DFT results

crystal	symmetry	system	functional	remark	result
cubic Rb₂ZrBr₆	#225	-	DFT (LDA)	-	volume per atom 29.5 Å3/atom
rhombohedral ScInO₃	#161	-	MACE-MPA-0 (machine-learned potential)	-	VRH shear modulus G 71.38 GPa; Young's modulus E in the Hill approximation 186.7 GPa; elastic constant C11 274.4 GPa; elastic constant C12 134.2 GPa; elastic constant C13 103.9 GPa; elastic constant C33 234.2 GPa
Ti₂PSe₂	-	isolated sheet, bilayer, 0° twist, Se atop Se	HSE06+D3(BJ)	-	computed E_gap 0.00 eV
monoclinic Ti₆TeS	#12	2/2 superlattice	DFT-PBEsol	-	electronic DOS in a window of about ±0.4 eV centered on the Fermi energy 0.909 states/eV per atom
ZrSnSe4	I-4	-	DFT-PBEsol	-	VRH shear modulus G 6.40 GPa; Young's modulus E in the Hill approximation 16.61 GPa; elastic constant C11 18.17 GPa; elastic constant C12 7.13 GPa; elastic constant C13 14.44 GPa; elastic constant C33 26.84 GPa
tetragonal NbWFe₂Co₈	#115	1/1 superlattice	DFT (r2SCAN)	-	magnetization M 1.35 μB per atom
tetragonal Ba₄GeP	#123	-	PET-OMat-S (machine-learned potential)	-	formation enthalpy -0.63 eV atom⁻¹
tetragonal Zr₄Ni	#87	-	MACE-MPA-0 (machine-learned potential)	-	bulk modulus B 105 GPa
hexagonal AgIn₂	#194	-	DFT (r2SCAN)	-	formation enthalpy 0.00 eV atom⁻¹
Ti4MnCr	Cmme	2 + 2 superlattice	DFT (r2SCAN)	-	electronic DOS in a window of about ±0.4 eV centered on the Fermi energy 1.056 states/eV per atom; spin polarization near the Fermi level -10.07 %; largest atomic spin magnetic moment 2.522 μB
hexagonal Rb₂Zn₂AsP	#187	1/1 superlattice	hybrid DFT (HSE06)	-	formation enthalpy -0.50 eV atom⁻¹
tetragonal MoWFe₂Pt₄	#123	1/1 superlattice	PET-OMat-S (machine-learned potential)	-	volume per atom 14.8 Å3/atom
hexagonal LuCuSi	#194	-	MACE-MPA-0 (machine-learned potential)	-	formation enthalpy -0.66 eV atom⁻¹
orthorhombic AgCu₂	#63	-	MACE-MPA-0 (machine-learned potential)	-	formation enthalpy 0.09 eV atom⁻¹
monoclinic CoNiAlSi₂	#10	1/1 superlattice	hybrid DFT (HSE06)	-	computed E_gap 0.00 eV
rhombohedral Ta₂NbW₃	#166	-	DFT-PBEsol	-	elastic constant C33 368.9 GPa; elastic constant C44 83.18 GPa; maximum zone-centre vibrational frequency of the computational cell 349.5 cm⁻¹; Poisson's ratio ν_H in the Hill approximation 0.336; longitudinal sound velocity v_l (polycrystalline) 4.823 km s⁻¹; transverse acoustic velocity v_T in polycrystalline form 2.397 km s⁻¹
trigonal NaTiS₂	#164	-	PBEsol+DMFT	-	maximum PM-phase persistent d-shell moment 0.375 μB; largest instantaneous d-shell magnetic moment 1.539 μB; ratio of the quasiparticle effective mass to the band mass 1.417
monoclinic Cu₂AlGaO₄	#13	2/2 superlattice	TPSS	doubtful: it includes the strain energy of another functional's geometry	formation enthalpy -1.73 eV atom⁻¹
cubic CrFeSi₂	#225	-	rSCAN	doubtful: it includes the strain energy of another functional's geometry	formation enthalpy 0.00 eV atom⁻¹
tetragonal NdYGa₄Sb₂	#123	2/2 superlattice	DFT-PBEsol	doubtful: the cells may be in different spin or electronic states, so their differences needn't come from the stated change	electronic DOS in a window of about ±0.4 eV centered on the Fermi energy 1.333 states/eV per atom; spin polarization near the Fermi level 67.83 %
rhombohedral BiInAsP	#160	1/1 superlattice	DFT (LDA)	-	electronic DOS in a window of about ±0.4 eV centered on the Fermi energy 0.431 states/eV per atom
tetragonal Hf₂Rh₃	#139	-	DFT (LDA)	doubtful: it includes the strain energy of another functional's geometry	formation enthalpy -0.80 eV atom⁻¹
Hf2NiCu3AlGa	P3m1	3 + 3 superlattice	PET-OMat-S (machine-learned potential)	-	formation enthalpy -0.39 eV atom⁻¹
tetragonal EuHCl	#129	-	HSEsol	-	largest atomic spin magnetic moment 6.719 μB